alpha-germanium(II) telluride (R3m, no. 160), Ti interstitial
functional: hybrid DFT (HSE06)
remark: this charge state isn't settled
shortest Ti–Te bond length, q = +2: 2.78 Å
shortest Ti–Ge bond length, q = 0: 2.77 Å